DFT results

| compound | symmetry | system | theory | remark | ΔE_sub [eV] |
|---|---|---|---|---|---|
| LuPdAs | P31m | Ni substituting for Pd, 1 in 9 | DFT-HSE06 | - | 0.9 |
| L12 TiRh₃ | - | Ag-on-Rh substitution, site fraction 1/24 | DFT (LDA) | doubtful: it includes the strain energy of another functional's geometry | 1.0 |
| cubic W₃Mo₅ | Im-3m | Pb-on-Mo substitution (next to 8 Mo), site fraction 1/20 | PET-OMat-S (machine-learned potential) | - | 2.4 |
| tetragonal TiCu₃Zn₄ | P4/mmm | Mn-on-Cu substitution (site 2 of 3), site fraction 1/12 | BEEF-vdW | doubtful: it includes the strain energy of another functional's geometry | 0.0 |
| beta-WB | Cmcm | Al substituting for B, 1 in 14 | SevenNet-0 (machine-learned potential) | - | 1.3 |
| Ca2Al2O5 | Ima2 | Pd substituting for Ca, 1 in 8 | DFT-r2SCAN | - | 7.2 |
| orthorhombic Cs₂AuSb | Cmcm | As-on-Sb substitution, site fraction 1/8 | DFT-PBEsol | - | 0.1 |
| VSe | Cmcm | Pt substituting for V, 1 in 16 | DFT-PBEsol | doubtful | 1.6 |